At the r2SCAN meta-GGA level, PaCeBa2N4 [No. 10] shows a Ce magnetic moment of 0.17 Bohr magnetons.
According to r2SCAN meta-GGA, Al5Mn2Zr [No. 139] has a Mn magnetic moment of 2.93 Bohr magnetons.
At the r²SCAN+U level, MnLi4O4 [No. 2] shows a Mn magnetic moment of 2.48 Bohr magnetons.
According to r2SCAN meta-GGA, SrCaAl [Cmcm] has a Sr magnetic moment of 0.04 Bohr magnetons and a Ca magnetic moment of 0.04 Bohr magnetons.
According to r2SCAN meta-GGA, NbMnAl2 [P4/mmm] has a Nb magnetic moment of 0.06 Bohr magnetons, a Mn magnetic moment of 3.17 Bohr magnetons and an Al magnetic moment of -0.07 Bohr magnetons.
According to r2SCAN meta-GGA, Pt4Ni4Fe [No. 139] has a Fe magnetic moment of 3.36 Bohr magnetons, a Ni magnetic moment of 0.91 Bohr magnetons and a Pt magnetic moment of 0.37 Bohr magnetons.
At the r2SCAN meta-GGA level, OsLa6O12 [No. 148] shows an Os magnetic moment of 0.90 Bohr magnetons.
At the r²SCAN+rVV10 level, Y6RhTe2 [P-62m] shows a Rh magnetic moment of 0.06 Bohr magnetons.
At the r2SCAN meta-GGA level, RuBa2N3 [No. 64] shows a Ru magnetic moment of 0.29 Bohr magnetons.
According to r2SCAN meta-GGA, WMo2Cr [P4mm] has a W magnetic moment of -0.13 Bohr magnetons and a Cr magnetic moment of 0.42 Bohr magnetons.
At the r2SCAN meta-GGA level, RuCr2V3 [No. 123] shows a Cr magnetic moment of 1.49 Bohr magnetons and a Ru magnetic moment of 0.30 Bohr magnetons.
According to r2SCAN meta-GGA, ZnCo3Sc2 [No. 166] has a Sc magnetic moment of -0.26 Bohr magnetons and a Co magnetic moment of 1.66 Bohr magnetons.
According to r2SCAN meta-GGA, Al7Fe5Zr [No. 44] has a Zr magnetic moment of -0.18 Bohr magnetons.
At the r2SCAN meta-GGA level, Pt5Ru4V4 [No. 87] shows a V magnetic moment of 1.02 Bohr magnetons and a Ru magnetic moment of -0.40 Bohr magnetons.
According to r2SCAN meta-GGA, Fe5Mn3TaHf3 [No. 156] has a Ta magnetic moment of -0.81 Bohr magnetons and a Mn magnetic moment of 2.35 Bohr magnetons.
According to r²SCAN+rVV10, PuY2K3Se6 [No. 12] has a Pu magnetic moment of 4.82 Bohr magnetons.